Calculated properties

trigonal Ba2Sr2Ir2O9 (barium strontium iridium oxide) (P-3m1) by DFT (PBEsol) (remark: doubtful: the cell and its end members may not have kept one structure) => ΔE_mix vs. P-3m1 Ba4Ir2O9 and P-3m1 Sr4Ir2O9 31.96 meV per atom
Ba3SrIr2O9 (P-3m1) by r2SCAN meta-GGA (remark: doubtful: the cell and its end members may not have kept one structure) => ΔE_mix vs. P-3m1 Ba4Ir2O9 and P-3m1 Sr4Ir2O9 14.76 meV per atom